First-principles data

bare Mo(110), reaction SiMe3(OMe) → C4H11OSi* + H* (by C-H scission; SiMe3(OMe) = methoxytrimethylsilane), 1.12 nm² cell
functional: rev-vdW-DF2//r2SCAN+rVV10
remark: not checked against measurements
reaction energy (from the separated reactants to the adsorbed products): -1.78 eV